First-principles data

Within ωB97M-V/SMD//B3LYP-D4, germanium Ge-Ge bond oxidation (aqueous, oxidizer H2O2, cluster model Ge(OH)F2-GeH3) (reactants plus 3 explicit H2O, etchant conc. 1 M, multistep oxidative route) (remark: this method missed its lab check) is found to have a ΔEel(separated reactants → reactant complex) of -34.0 kJ/mol, an electronic energy of the first transition state relative to the separated reactants (Ge-O forms, Ge-Ge breaks and 2 H transfers) of 23.5 kJ/mol, an electronic energy of the first intermediate relative to the separated reactants (with the bond broken and nothing in its place) of -29.0 kJ/mol, a relative electronic energy of TS2 (H transfer, separated reactants as zero) of -29.9 kJ/mol, an electronic energy of the second intermediate relative to the separated reactants (with the bond broken and nothing in its place) of -34.4 kJ/mol and an electronic energy of the third transition state relative to the separated reactants (Ge-O forms, O-O breaks and 3 H transfers) of 70.2 kJ/mol.

Within LAK with a full core hole on r²SCAN geometries, an O atom (neighbours In at 2.06 Å (which has 4 O), In at 2.16 Å (5 O), Zn at 2.16 Å (4 O), In at 2.34 Å (6 O); 2.42 Å from the defect) at an O vacancy (charge +2; the missing O was bonded to 2 In and 2 Zn; nearest metals Zn at 1.9 Å, Zn at 2.3 Å, In at 2.3 Å, In at 3.0 Å and Zn at 3.3 Å) in low-density a-InGaZnO4 (ρ = 4.75 g/cm³) (broadening width 1 eV, energies corrected to reproduce the experimental peak in ZnO) (remark: such values missed their lab check; a learned potential made the glass; the structure isn't a minimum in HSE06; includes a lasting rearrangement of the glass) is found to have a rising-edge energy at 0.25 Mb in the O K-edge absorption spectrum of 531.13 eV, a spectral centroid Ec of the oxygen K-edge absorption in the range 528 to 548 eV of 538.10 eV, an oxygen K-edge absorption peak energy (1st of 2 peaks) of 533.3 eV and an O K-edge absorption peak energy (2nd of 2 peaks) of 538.2 eV.

Within rev-vdW-DF2, a 3-atom Fe cluster on hydroxylated monoclinic HfO2(-111), with 2.3 terminal OH and 2.3 bridging OH per nm² (unreacted with the surface) (remark: the same calculation in r2SCAN+rVV10 missed its lab check; may include a change of the surface itself; rests on an intact structure that is metastable against reacting with the surface) is found to have an energy change on going from the flat-lying to the heaped or upright form of 0.69 eV.

the reactant complex of the gas-phase reaction Ru(C2H5)Cp(CO)2 + Si(OH)3(Si(OH)3) → Ru(Si(OH)3)Cp(CO)2 + Si(OH)3(CH2CH3) (singlet; second reactant: a molecular model of an oxygen vacancy, which is an Si-Si bond; surface modeled: silica) was studied in ωB97X-D3(BJ), where its separation of the silicon and carbon atoms between which the reaction forms a bond equals 3.66 Å and its Mayer bond order for the silicon–carbon bond established in the course of the reaction equals 0.04.

Within r²SCAN+rVV10, an N atom (bonded to O, and to 3 Al of the surface) of intact adsorbed NO on Al(111) (clean surface) (adsorbed at a surface density of 0.91 × 10¹⁴ per cm²) (remark: at best metastable, as a reacted form is lower) is found to have a bond length d(N-O) of 1.46 Å, a closest N–Al contact distance to the surface of 1.86 Å, a max. N-Al bond length (adsorbate-substrate) of 2.07 Å and a height along the surface normal, measured from the adsorbate-free slab's topmost heavy atom of 1.0 Å.

Within PBEsol, nitrogen-doped polar orthorhombic HfO2 (space group Pca2_1), N on 3.12% of anion sites, compensating V_O on 1.56% of O sites (single-domain (001)-oriented film, 0% biaxial strain, Hf32O61N2 supercell, axis 1 along the long axis, axis 3 along the polarization referenced to fluorite) (remark: not checked against measurements) is found to have a stiffness coefficient C11 of 393 GPa, a stiffness coefficient C22 of 394 GPa, a stiffness coefficient C33 of 398 GPa, a stiffness coefficient C23 of 134 GPa, a stiffness coefficient C13 of 122 GPa and a stiffness coefficient C12 of 154 GPa.

Within r²SCAN+rVV10, the reaction Si-C + HCl → Si-Cl + H-C of one molecule with one Si-C bond in hydrogenated amorphous silicon carbonitride (SiCN:H) with 21% H (modelled as Si46N32C26H28) (at one 1.96 Å bond picked for a low transition state and as typical, with the attacked Si bonded to 2 N and 2 C, and the leaving C to 1 H and 3 Si at angles of 106°, 114° and 120° to the bond) (remark: not checked against measurements; the glass is a bond-switching model; this glass's gap and easiest reactions may be those of defects) is found to have a relative energy ΔE of the reactant complex (free gas + empty glass = 0) of -0.57 eV.

An O atom (of a hydroxyl; neighbours Ga at 1.85 Å (which has 4 O), In at 2.12 Å (6 O); H at 1.019 Å; 1.02 Å from the defect) at interstitial H (charge +1; as a hydroxyl; nearest metals Ga at 2.4 Å, Ga at 2.5 Å, In at 2.5 Å, Ga at 2.7 Å and Ga at 3.3 Å) in amorphous ternary oxide containing indium and gallium in a mole ratio of 1 to 5 (broadening width 1 eV, energies corrected to reproduce the experimental peak in ZnO) was studied in r²SCAN with half a core hole (remark: such values missed their lab check; a learned potential made the glass), where its rising-edge energy at 0.25 Mb in the O K-edge absorption spectrum equals 533.46 eV, its spectral centroid Ec of the oxygen K-edge absorption in the range 528 to 548 eV equals 540.56 eV, its oxygen K-edge absorption peak energy (1st of 2 peaks) equals 541.4 eV and its O K-edge absorption peak energy (2nd of 2 peaks) equals 544.5 eV.